FeCo4 (space group I4/m), (101) surface, 7.6 Å film; HSE; calculated energy band gap 0.00 eV